First-principles data

Ru₃NbB (space group Pm3̄m); HISS+SOC; average DOS within approximately ±0.2 eV of the Fermi level 0.180 states/eV per atom; Voigt–Reuss–Hill shear modulus 212.7 GPa; polycrystalline Young's modulus (Hill) 521.9 GPa; elastic stiffness c11 681.5 GPa; elastic stiffness c12 137.0 GPa; elastic stiffness c44 180.2 GPa
TaAgSe₃ (space group Cmcm); WC; average DOS within approximately ±0.2 eV of the Fermi level 0.075 states/eV per atom